DFT results

| formula | system | method | remark | Δd_1,2/d_bulk (cation layers counted from the surface, average of both surfaces) [%] | Δd_2,3/d_bulk (cation layers counted from the surface, average of both surfaces) [%] | Δd_3,4/d_bulk (cation layers counted from the surface, average of both surfaces) [%] |
|---|---|---|---|---|---|---|
| a free-standing (100) film of 6 cation layers cut from α-PbO2-type (Pbcn) TiO2 | indexed on a 4.5 × 5.5 × 4.9 Å cell, with 1 HF taken up on each face per 27 Å² cell | r2SCAN+rVV10 | not checked against measurements | 0.2 | -0.3 | -0.1 |